Simulation summary

Compound  Symmetry  Functional  d_max from Rh to its first coordination shell [Å]
LiRh3  Imm2  DFT-PBE  2.735